Calculated properties

## copper germanate (CuGeO3) (Pbam, orthorhombic)
DFT (r2SCAN) results
effective hole mass parallel to b: 5.6 m_0
hole effective mass along the a axis: 11 m_0

## Cs3Pr2SmSe6 (C2/m, monoclinic)
r2SCAN+rVV10 results
V/N: 34.2 Å3/atom

## Zr4SiC2P (P-6m2, hexagonal)
DFT (r2SCAN) results
B_0: 167 GPa

## CaSn4Te5 (Immm)
r2SCAN+rVV10 shifted to the HSE06 gap results
computed absorption threshold measured from the band-gap energy: 0.15 eV
photon energy at which the direct absorption coefficient reaches 10 μm⁻¹: 1.12 eV
direct contribution to the absorption coefficient at 589 nm: 100 per μm
theoretical maximum power conversion efficiency of a 0.5 μm thick solar cell from direct absorption: 18.3 %

## LaTeO4F (C2/m, monoclinic)
r2SCAN with spin–orbit coupling results
spin splitting of the valence band: 0.00 meV
linear spin-splitting coefficient for holes: 0.00 eV Å
spin splitting Δ_CB: 0.00 meV
k-linear conduction-band spin-splitting coefficient: 0.00 eV Å

## SrPt2Sb2 (P4/nmm)
DFT (r2SCAN) results
mean Bader charge on strontium atoms: 1.46 e
mean Bader charge on platinum atoms: -1.05 e
mean Bader charge on antimony atoms: 0.33 e

## TaVFe2 (P4/mmm, tetragonal)
DFT (r2SCAN) results
V/N: 13.5 Å3/atom

## La3NiPt2Sn3 (P-62m, hexagonal)
DFT (r2SCAN) results
V/N: 23.4 Å3/atom

## potassium hexabromostannate (K2SnBr6) (P4/mnc, tetragonal)
hybrid DFT (HSE06) results
computed energy band gap: 2.63 eV

## TlSH (Cmcm, orthorhombic)
DFT (r2SCAN) results
mean energy of the filled sulfur 3p states measured from the valence band edge: -3.06 eV

## YAuAl4 (Cmcm, orthorhombic)
DFT (r2SCAN) results
hyperbolic bandwidth: 0.00 eV
avg. Im ε_inter for λ from 800 to 2500 nm: 48

## BiAsTeSe2 (R3m, rhombohedral)
r2SCAN+rVV10 shifted to the HSE06 gap results
n_o(589 nm): 7.17
refractive index along the c axis at 589 nm: 6.16